formula; symmetry; method; shear modulus μ [GPa]; Young's modulus E [GPa]; lab value
Zr₅Ge₃O; P6₃/mcm; DFT (PBEsol); 96; 239; -
AgSi₂P₃; Cmc2₁; r2SCAN+rVV10; 47; 121; -
HfZr₂O₆; P2₁/c; DFT (r2SCAN); 95; 246; -
pseudobrookite-type magnesium dititanate; -; DFT (r2SCAN); 79; 207; Young's modulus = 250 GPa (298 K)
HfTiTc₂; Fm3̄m; DFT (r2SCAN); 77; 205; -
RbScZr₂O₆; P3̄1m; DFT (r2SCAN); 29; 73; -
Li₂Cu₂HgZnSnSiS₈; P2; DFT (r2SCAN); 24; 63; -
CuScS₂; P3m1; DFT (r2SCAN); 41; 107; -
TaPt₃; P2₁/m; DFT (r2SCAN); 111; 294; -
HgPaF₇; P2₁/m; r2SCAN+rVV10; 16; 44; -
ZrTiRh6; P63/mmc; DFT (r2SCAN); 109; 283; -
Zr13Hg6N8; P-3m1; DFT (PBEsol); 77; 199; -
NiPt3; R-3m; DFT (r2SCAN); 78; 211; -
V2W4O17; C2/m; DFT (r2SCAN); 39; 89; -
NaIn5Se4S4; F-43m; r2SCAN+rVV10; 13; 35; -
BaNd₁₈Te₂₁; P6̄2m; r2SCAN+rVV10; 17; 45; -
Cs₂K₂MgIn₂As₄; Pccm; r2SCAN+rVV10; 10; 26; -
stannite Cu₂HgSnSe₄; -; DFT (r2SCAN); 22; 58; -
Y₇Cu₁₆MoO₃₂; C2; r2SCAN+U; 74; 196; -
KLa₁₂Sn₂MoO₂₄; R3̄; DFT (r2SCAN); 39; 104; -
Ti2V2WCd3; P4/mmm; DFT (r2SCAN); 33; 90; -
Cr₃Nb₉S₁₆; C2/m; DFT (r2SCAN); 59; 147; -
CaLaLuO₂F₄; P3m1; DFT (r2SCAN); 52; 136; -
BaCd₄Al₁₂Se₉S₁₂; Cm; r2SCAN+rVV10; 20; 50; -